DFT results

When Co3 Ni3 W2 (R32) ((0001) plane strained biaxially by +2.25%, remaining dimensions unchanged) is calculated with EAM (force field), the E_strain is 15.21 meV per atom and the direction-averaged in-plane stress σip (positive for tension) is 8.091 GPa.
We ran SevenNet-l3i5 (machine-learned potential) on Ag1 F5 Mg2 (Cmcm) ((001) plane strained biaxially by +2%, remaining dimensions unchanged) and found that its E_strain is 4.852 meV per atom and its direction-averaged in-plane stress σip (positive for tension) is 2.845 GPa.